First-principles data

r²SCAN+rVV10 predicts that the band of the Si-O stretch of O bonded to Hf and Si (one mode per cell) at the reacting site after the step Hf-O-H* + InMe3 → Hf-O-InMe2* + CH4 (earlier: HfCl4 binds at O-H and loses Cl as HCl, then H2O replaces the grafted group's Cl with OH, releasing HCl (three times)) on α-cristobalite SiO2(101) with 4.9 single silanols per nm² (1.6 nm² cell) (remark: not checked against measurements; the product may have lower forms) has an IR intensity per cell with the field normal to the surface of 260 km/mol.
DFT (PBEsol) gives HfO2:(Al,W) in the polar Pca2₁ phase, on 12.5% and 6.25% of cation sites respectively (zero stress, one Hf26Al4W2O64 SQS supercell, coherent switching, oxygen moving across the cation planes, Pbcm pathway) (remark: the same calculation in r2SCAN+rVV10 missed its lab check; real films switch at far lower fields) an ideal coercive field from the steepest point of the switching energy profile, forward of 17.7 MV/cm and a backward-switching intrinsic Ec, from the steepest gradient of the energy–polarization path of 16.2 MV/cm.
DLPNO-CCSD(T)/CBS//B3LYP-D4 plus ωB97M-V/SMD solvation with no outer waters predicts that the aqueous-phase ligand exchange between [CrO2(OH)2] and H3PO4 yielding [CrO3(H3PO4)] + H2O (ligand, in any protonation state: phosphate) (remark: not checked against measurements, and ωB97M-V/SMD's mean absolute error on binding constants is 9.3 log units; a large T1 diagnostic) has a log10 equilibrium constant (25 °C) of 3.1.
LC-ωPBE-D3(BJ)/SMD//B3LYP-D4 gives the aqueous oxidation of the Si-Si bond of Si(NH2)3-SiH3 (a cluster model of silicon-rich nitride) by HO2⁻ (3 further explicit waters, etchant at 1 mol/L, multistep oxidation) (remark: this method missed its lab check) a complexation free energy at 25 °C (reactant complex minus separated reactants) of 19.9 kJ mol⁻¹, a G(TS1) − G(separated reactants) for Si–O formation at 25 °C of 41.9 kJ mol⁻¹, a G_rel of the intermediate (adduct, 25 °C, separated reactants as reference) of 29.0 kJ mol⁻¹, a ΔG(TS2) vs. separated reactants (Si–O forming, Si–Si and O–O breaking, 25 °C) of 50.2 kJ mol⁻¹ and a G_rel of the product complex (25 °C, reference: infinitely separated reactants) of -532.7 kJ mol⁻¹.
hybrid DFT (HSE06) gives a carbon monovacancy in β-SiC (total spin moment of 0 μB in the +2 charge state and 1 μB in the +1 charge state) (remark: such values missed their lab check) a reorganization energy in charge state +2, from the optimized geometry of charge state +1 of 0.62 eV, a HR factor, q = +2, starting at the q = +1 geometry of 14, an effective vibrational quantum ħΩ at charge +2 along the generalized coordinate Q between charge states +2 and +1 of 42 meV, an effective vibrational quantum ħΩ at charge +1 along the generalized coordinate Q between charge states +2 and +1 of 39 meV and a full width at half maximum of the emission band at 0 K for hole capture at charge +1 of 0.43 eV.
r²SCAN+rVV10 predicts that an N atom (bonded to 2 C and Al; one of 3 alike) of intact adsorbed Al(NMe2)3 on (111) surface of iridium with 25% of its fcc hollows occupied by oxygen in a 2×2 superstructure (0.98 nm⁻² coverage) has a minimum N–C bond length of 1.38 angstrom, a maximum bond distance r_max(N–C) of 1.46 angstrom, a N-Al bond distance of 1.85 angstrom and a z − z(top heavy atom of the adsorbate-free surface) of 2.3 angstrom.
RPBE//rev-vdW-DF2 predicts that the reaction Si3H8* → SiH3SiHSiH3* + H* on Si-terminated CoSi2(111) precovered with 1.3 iPr-amd per nm² (1.49 nm² cell, iPr-amd: N,N'-diisopropylacetamidinate) (remark: the reactant is unbound in this method, so this means little) has an ETS − EIS, with the adsorbed reactant as initial state of 2.04 eV.
DFT-LDA gives strontium- and tin-codoped wurtzite GaN, with 4.17% and 4.17% of cation sites occupied, respectively (zero pressure, single Ga44Sr2Sn2N48 SQS realization, uniform (no nucleation or domain walls) switching through the layered hexagonal structure) (remark: not checked against measurements) a transition-state energy for polarization switching, relative to the initial polar state of 448.1 meV per formula unit, an energy of the switched state relative to the initial state, with the dopant sites unchanged of 3.7 meV per formula unit and a Psp (half the switching charge along c) of 132.1 μC/cm2.
RPBE//rev-vdW-DF2 gives the reaction Rh(Me-amd)(CO)2(g) + O2(g) → Rh(s) + CH3NC(CH3)NCH2(g) + 2 CO2(g) + 1/2 H2(g) (Me-amd: N,N'-dimethylacetamidinate) (remark: this method missed its lab check, putting depositions too far uphill) an electronic reaction energy ΔEr of -3.72 eV, a ΔG_rxn (200 °C, each gas at 1 bar) of -4.61 eV, a ΔG_rxn (300 °C, each gas at 1 bar) of -4.77 eV and a ΔG_rxn (400 °C, each gas at 1 bar) of -4.93 eV.
transition-state theory on rev-vdW-DF2//r²SCAN+rVV10 gives the ligand transfer F* + SiHCl(CH3)2 → H* + SiFCl(CH3)2, which hands H to a top In atom (originally bonded to 3 O and 3 F) on F-covered bixbyite In2O3(111) with 3.4 F atoms per nm² (lateral cell area of 1.78 nm²) (remark: r2SCAN+rVV10 missed its lab check on barriers; the reagent may bind far more strongly at the surface's O) a log10 of the rate constant (s⁻¹) from the adsorbed state at 150 °C of 2.2, a log10 of the rate constant (s⁻¹) from the adsorbed state at 250 °C of 4.1 and a log10 of the rate constant (s⁻¹) from the adsorbed state at 350 °C of 5.5.
r²SCAN+rVV10 predicts that an F atom (bonded to C, and to Hf of the surface) of intact adsorbed hexafluoroacetylacetone (enol) on fluorinated m-HfO2(001) with 7.6 bridging F/nm² (0.95 nm⁻² coverage) (remark: one of several forms of this termination; the surface is metastable, as it has a lower form; at best metastable, as a reacted form is lower) has a F-C bond distance of 1.42 angstrom, a bond length between adsorbate F and surface Hf of 2.41 angstrom and a z − z(top heavy atom of the adsorbate-free surface) of 1.1 angstrom.
r²SCAN+rVV10 predicts that wurtzite Al0.67Sc0.33N with As on 8.33% of the anion sites (stress-free, one quasi-random Al32Sc16N44As4 cell, uniform polarization reversal through the layered hexagonal structure) has a saddle-point volume per cation site of 23.38 Å^3, a ratio of lattice constants c/a at the transition state of 1.258 and a calculated VBM–CBM gap (at the transition state) of 1.24 eV.
PBEsol ΔSCF on HSE06 geometries gives a Zn atom (bonded to 3 O at 1.97 to 2.11 Å and 1 N at 2.05 Å; bonded to the added N; 0.4 Å into the amorphous InGaZn4O7 from the interface) at an O vacancy with 2 N in place of 2 O beside it (charge +3; spin moment 1 μB; 0.8 Å into the amorphous Al2O3 from the interface) in a stack of amorphous Al2O3 on amorphous InGaZn4O7 (remark: atoms' shifts narrowly missed their lab check; one small model of the interface; includes a wider rearrangement of the stack; atoms move off their sites) a ΔEB^initial(Zn 2p) vs. the same atom without the defect of 1.14 eV and a screening part of the defect-induced Zn 2p core-level shift (same atom, with vs. without the defect) of -0.40 eV.
DD-PBE0 on HSE06 geometries gives C on Al's site next to Zr on Al's site in alpha-Al2O3 in R-3c (charge -1, spin 1/2, about C1 symmetry, nucleus: C with 1 O at 1.28 Å and 1 Zr at 2.24 Å, part of the defect and with the most spin) (remark: this charge is never the stable one) an isotropic HFCC for ¹³C of 196 MHz, a dipolar ¹³C hyperfine coupling constant T (A∥ = a_iso + 2T) of 81.3 MHz and a Voronoi spin population of the atom of 0.701 electrons.
PBEsol ΔSCF on r²SCAN+rVV10 geometries predicts that a C atom (in C2H6N; bonded to 3 H and N; one of 2 alike) of reacted Zr(NMe2)4 (split into C6H18FN3Zr (with F from the slab, with no bond to the surface) and C2H6N (on Si)) on (0001) face of beta-Si3N4 with surface densities of 6.0 nm⁻² F and 6.0 nm⁻² NH (0.67 nm⁻² coverage) (remark: its lab check passed, but had no case like this; other products may be lower) has a C 1s core-level binding energy (CLBE, from the surface's pre-adsorption vacuum level, aligned to one measured peak) of 290.74 eV.
DFT (PBEsol) gives the band of the symmetric Mo-N stretch of N bonded to two C and two Mo (mixed with the motion of the slab's own bonds; one mode per cell) at the reacting site after the step SiMe3(NMe2) → SiMe3* + NMe2* on bare Mo(110) (1.1 nm² cell) (remark: such values missed their lab check in r2SCAN+rVV10; the product may have lower forms) a harmonic frequency of 313 cm⁻¹.